Simulation summary

## Ge$_9$Se$_{16}$F$_4$ [I$\bar{4}$]
HSE results
theoretical bandgap energy: 2.6 eV

## CuCdOHCl$_2$ [P$\bar{3}$m1]
r2SCAN+rVV10 results
volume: 17 Å3/atom

## Ga$_3$Co [P4$_2$/mnm]
r2SCAN+rVV10 results
net magnetic moment μ: 0.0 μB per atom

## NiCoTi$_2$Sb$_2$(112) [P$\bar{4}$m2], nonmagnetic calculation
r²SCAN results
vacuum work function: 4.3 eV

## NaCa3Dy2Ru6Si6 [P4mm]
r²SCAN results
density: 5.58 g/cm³
formation energy with respect to competing phases: 18 meV atom⁻¹
electronic density of states at the Fermi level N(E$_F$): 0.46 per eV per atom

## Sn$_2$BaTeSe$_2$(01$\bar{1}$1) [P$\bar{3}$m1]
r2SCAN+rVV10 results
surface energy: 0.4 J/m²

## ZrLaAs [P4/nmm]
r²SCAN results
remark: the magnetic order is undecided
net magnetic moment μ: 0.0 μB per atom

## BeSi$_4$O$_9$ [C2]
HSEsol results
enthalpy of formation: -3.0 eV per atom

## AcSr$_4$AsSe$_4$ [I4/m]
r2SCAN+rVV10 results
enthalpy of formation: -2.2 eV per atom

## Ba$_4$Mn$_3$TiP$_8$O$_{28}$ [P1]
r2SCAN+U results
bulk modulus K: 63 GPa

## AlGe$_2$AsO$_8$ [C2/c]
G0W0 with spin-orbit coupling results
theoretical bandgap energy: 4.9 eV

## Bi$_5$Ba$_4$As$_2$(100) [P2/m]
r2SCAN+rVV10 results
vacuum work function: 3.6 eV

## Ba3SnO5 [P4/mmm], (001) surface
r2SCAN+rVV10 results
surface energy: 0.7 J/m²

## P$_{15}$S$_2$ [P2$_1$/c]
r2SCAN+rVV10 results
volume: 21 Å3/atom

## Os$_4$Ta$_3$Li(211) [I4$_1$/amd]
r²SCAN results
vacuum work function: 4.1 eV

## K2 O2 Zn1 [#72]
r²SCAN results
enthalpy of formation: -1.5 eV per atom